First-principles data

Compound  Space group  Case  Theory  Density of states within about 0.4 eV of the Fermi level [states/eV per atom]
blue gold (AuIn2)  -  W-on-Au substitution (W_{Au}), 1 out of 8  MS-PBEl  0.381
IrNiAg5  Cm  -  HSE06  0.447
ScHf2N3  P-3m1  Zr-on-Hf substitution (Zr_{Hf}), 1 out of 8  HSE06  0.226
Nb5Bi  C2/m  Sn-on-Bi substitution (Sn_{Bi}), 1 out of 4  HSE12s  0.620